Formula & Space group & Functional & Remark & Mean distance from Ba to its 3 nearest neighbours [Å] \\
\hline
BaCaNCl & R3m & DFT-PBE & doubtful & 2.680 \\